According to GGA-PBE, CoAg (P4/nmm) has a magnetic moment of 0.86 μB per atom. At the RPBE level, LaFeNi₄ (P6̄m2) (+2.25% (0001) biaxial strain) shows a magnetic moment of 0.65 μB per atom.